Computed values

Crystal; Symmetry; Functional; Remark; Result
CsMgBi; P213; HSE06 with spin-orbit coupling; -; "minimum direct gap minus fundamental gap from HSE06 with spin-orbit coupling 0.26 eV; SOC-induced band gap narrowing (HSE06) 0.43 eV"
CsPrS2; R-3m, No. 166; DD-RSH-CAM; 4f levels left out; calculated E_gap 3.72 eV